DFT results

LDA gives tetragonal TaNbCo<sub>4</sub>Al<sub>6</sub> [I4/mmm] a DOS near E<sub>F</sub> (about ±0.4 eV) of 0.515 states/eV per atom and a ΔH<sub>mix</sub> relative to NbCo<sub>2</sub>Al<sub>3</sub> (P4/mmm) and TaCo<sub>2</sub>Al<sub>3</sub> (P4/mmm) of 1.433 meV per atom.
DD-PBE0 gives monoclinic Ca<sub>2</sub>SiF<sub>8</sub> [C2/m] a calculated E<sub>g</sub> of 13.15 eV.
WC gives monoclinic Sr<sub>2</sub>CdO<sub>2</sub>Br<sub>2</sub> [C2/m] a bulk modulus of 46 GPa.
LDA+SOC predicts that dhcp copper (remark: without LO-TO splitting) has a highest Γ-point phonon frequency of 274 cm^-1.